First-principles data

Task: estimate the DFT-HSE06 result for wurtzite AlN [P63mc].
Answer: computed band gap 5.63 eV
As measured, it has a band gap of 6.3 eV (2H wurtzite, direct).